{"formula": "HfPdSi (hafnium palladium silicide)", "sg": "Pnma", "case": "substitutional tungsten impurity at the hafnium site (W_{Hf}), doped with 25% tungsten", "xc": "HSE06", "calculated E_gap (HOMO-LUMO) [eV]": 0.000}
{"formula": "Li4SO", "sg": "P4/mmm", "xc": "PBEsol", "crystallographic density Dx [g/cm³]": 1.839, "average nearest-neighbor distance [Å]": 2.172, "mean nearest-neighbour (NN) distance of sulfur for a coordination number of 8 [Å]": 2.333, "mean nearest-neighbour (NN) distance of oxygen for a coordination number of 8 [Å]": 2.140}
{"formula": "Li3Lu3SeS5", "sg": "Cm", "xc": "r2SCAN+rVV10", "mh* (harmonic average over directions) [mₑ]": 0.826, "E_mix (ref. LiLuS2 and LiLuSe2, both R-3m) [meV atom⁻¹]": 3.623}
{"formula": "Mg2PdSn2 intermetallic", "case": "thin film exposing the (101) face, about 9 Å thick, orientation given in the ordered crystal's axes, with indium in place of the outermost magnesium", "xc": "r2SCAN", "mean density of states in a window of roughly ±0.2 eV centred on EF [states/eV per atom]": 0.342}
{"formula": "Gd3Ag3SiGe2", "sg": "P-6", "xc": "PBEsol", "atomic volume [Å³ per atom]": 20}
{"formula": "MgNi2Ga intermetallic", "sg": "P4/mmm", "xc": "r2SCAN", "ΔEf [eV atom⁻¹]": -0.3}
{"formula": "Sr2LaF8 (strontium lanthanum fluoride)", "sg": "Immm", "case": "(001)-oriented surface, 18.2-Å-thick slab", "xc": "r2SCAN", "mean density of states in a window of roughly ±0.2 eV centred on EF [states/eV per atom]": 0.662}
{"formula": "LaAu6 intermetallic", "sg": "C2/c", "xc": "PBEsol", "remark": "without LO-TO splitting", "highest phonon wavenumber at q = 0 (without LO–TO splitting) [cm⁻¹]": 176}
{"formula": "SrMg2As2 (strontium magnesium arsenide)", "sg": "P-3m1", "case": "(11-20)-oriented surface, 4.4-Å-thick slab", "xc": "HSE06", "surface energy [J m-2]": 0.7}
{"formula": "MnSeO4", "sg": "Pnma", "xc": "PBEsol+U", "remark": "not the ground state", "maximum local spin moment [μ_B]": 4.638, "measured": "ordered moment = 4.95 μB (β, ZnSO4 type, for Mn, 5 K, neutron diffraction)"}
{"formula": "LiBaBi intermetallic", "sg": "P63/mmc", "case": "(11-20)-oriented surface, 12.4-Å-thick slab", "xc": "PBEsol", "ionisation energy [eV]": 3.2}
{"formula": "BaCaCdAsBi (010) surface", "sg": "Cmc21", "case": "9.3-Å-thick slab", "xc": "PBEsol", "WF [eV]": 2.3}
{"formula": "UFe2Si2", "sg": "I4/mmm", "xc": "r2SCAN", "remark": "doubtful", "ΔEf [eV atom⁻¹]": -0.4}
{"formula": "PoSbI", "sg": "C2/m", "case": "substitutional silicon impurity at the antimony site (Si_{Sb}), 1-in-12 replacement", "xc": "vdW-DF2", "remark": "doubtful: it includes the strain energy of another functional's geometry", "substitutional energy [eV]": 1.2}
{"formula": "Ni2CuAl3 intermetallic", "sg": "P4/mmm", "case": "(110)-oriented surface, 4.1-Å-thick slab", "xc": "HSE06", "remark": "doubtful: it includes the strain energy of another functional's geometry", "surface energy [J m-2]": 1.5}
{"formula": "CdZn2SSe2", "sg": "I-4m2", "case": "neutral Zn-on-Cd antisite, 30-atom cell", "xc": "r2SCAN", "calculated maximum gap around the Fermi energy [eV]": 1.636, "calculated E_gap (HOMO-LUMO) [eV]": 1.636}
{"formula": "Ba2VPO7", "sg": "Cm", "case": "neutral interstitial hydrogen atom (H_{i}), 33-atom supercell, referenced to the pure elements", "xc": "r2SCAN", "formation enthalpy [eV]": 0.4}
{"formula": "Hf4NiSn intermetallic", "sg": "P4/mcc", "case": "(101)-oriented surface, 4.2-Å-thick slab", "xc": "r2SCAN", "mean density of states in a window of roughly ±0.2 eV centred on EF [states/eV per atom]": 0.835}
{"formula": "CsRbMg2P2", "sg": "P4mm", "xc": "PET-OMat-S (machine-learned potential)", "atomic volume [Å³ per atom]": 29}
{"formula": "MgSnSi2O6 (001) surface", "sg": "C2/c", "case": "5.1-Å-thick slab", "xc": "SevenNet-l3i5 (machine-learned potential)", "surface energy [J m-2]": 0.6}
{"formula": "HfZrCN", "sg": "I-4m2", "xc": "PET-OMat-S (machine-learned potential)", "atomic volume [Å³ per atom]": 12}
{"formula": "Hf2TiSiC4", "sg": "P3m1", "xc": "r2SCAN", "atomic volume [Å³ per atom]": 14}
{"formula": "LiTiTe2 (lithium titanium telluride)", "sg": "P-3m1", "xc": "HSE06", "remark": "doubtful: it includes the strain energy of another functional's geometry", "ΔEf [eV atom⁻¹]": -1.0}
{"formula": "Fr2PdBr6 (francium palladium bromide)", "sg": "Fm-3m", "case": "substitutional copper impurity at the palladium site (Cu_{Pd}), 1-in-4 replacement", "xc": "PBEsol", "remark": "doubtful: the moment doesn't fit the electron count, so bands are partly filled on this k-mesh", "total magnetic moment per cell [μ_B]": 1.19, "maximum local spin moment [μ_B]": 0.322}
{"formula": "V2NbMoS8 (vanadium niobium molybdenum sulfide)", "sg": "Imm2", "xc": "PBEsol", "mean density of states in a window of roughly ±0.4 eV centred on EF [states/eV per atom]": 0.463, "electron spin polarization in an energy window around EF [%]": -18.49, "maximum local spin moment [μ_B]": 1.071}
{"formula": "zircon-type ScVO4", "sg": "I41/amd", "case": "Fe substituting for V, 25% Fe", "xc": "r2SCAN+rVV10", "total magnetic moment per cell [μ_B]": 3, "maximum local spin moment [μ_B]": 2.142}
{"formula": "Be2Hf intermetallic", "sg": "P6/mmm", "case": "(11-20)-oriented surface, 11.3-Å-thick slab", "xc": "optB86b-vdW", "WF [eV]": 4.4}
{"formula": "Y2Ni8InSnAl4", "sg": "C2/m", "xc": "BEEF-vdW", "mean density of states in a window of roughly ±0.4 eV centred on EF [states/eV per atom]": 0.646, "E_mix (ref. YNi4SnAl2 and YNi4InAl2, both R-3m) [meV atom⁻¹]": -0.016}
{"formula": "Rb4K8SbAsBi2", "sg": "Imm2", "xc": "MACE-MPA-0+D3(BJ) (machine-learned potential)", "ΔEf [eV atom⁻¹]": -0.3}
{"formula": "Pd7SnGe2 (palladium tin germanide)", "sg": "Fmmm", "case": "substitutional silver impurity at the palladium site (Ag_{Pd}) (11-fold site), 1-in-21 replacement", "xc": "LDA", "mean density of states in a window of roughly ±0.4 eV centred on EF [states/eV per atom]": 0.355}
{"formula": "CdHg3Te4", "sg": "R3m", "xc": "BEEF-vdW", "calculated E_gap (HOMO-LUMO) [eV]": 0.000}
{"formula": "Hf4Ti3N7 (hafnium titanium nitride)", "sg": "R3m", "xc": "r2SCAN", "cell parameter a [Å]": 3.129, "c-axis lattice parameter [Å]": 53.21}